Calculated properties

compound  space group  case  method  result
Si  Fd-3m  ordered alloy with Ge on 1 of 8 Si sites, neutral Si7Ge cell of symmetry P-43m, in shear on (111) along [11-2], other stresses relaxed  DFT-r2SCAN  relative volume change at 21% shear strain -1.4 %; relative volume change at 24.5% shear strain -2.0 %; relative volume change at 28% shear strain -2.7 %; relative volume change at 31.5% shear strain -3.5 %; relative volume change at 35% shear strain -4.4 %; relative volume change at 38.5% shear strain -5.3 %
gallium nitride  P6₃mc  wurtzite phase, under uniaxial compressive stress in the [10-10] direction  DFT-r2SCAN  relative volume change at 0.8% compressive strain -0.4 %; relative volume change at 2% compressive strain -1.0 %; relative volume change at 4% compressive strain -2.0 %; relative volume change at 6% compressive strain -3.0 %; relative volume change at 8% compressive strain -4.0 %; relative volume change at 10% compressive strain -5.0 %